Calculated properties

1. N vacancy near the interface of Si3N4 on the polar faces of GaN, 5.3 Å inside the a-Si3N4 layer, measured from interface 2 with the N-face (000-1) of GaN, site bonded to 3 Si atoms: HISS (remark: one site in one model; a metastable level in HSE06; includes a wider rearrangement of the stack; not converged with the cell's size; the same calculation in HSE06 missed its lab check) ε(+3/+2) − E_VBM, GaN 2.35 eV